Compound  Symmetry  System  Theory  Density of states N(E) averaged over approximately EF ± 0.2 eV [states/eV per atom]
Rh2Au3Zn4  P-3m1  -  r²SCAN+SOC  0.250
Ta2WMo2  #42  (010) surface, 6.8 Å thick layer  HSE06  0.758
MgNi2Si2  #139  (100) surface, 11.4 Å thick layer  HSE12s  0.339
ScNiAlN  #129  -  HSE06  0.230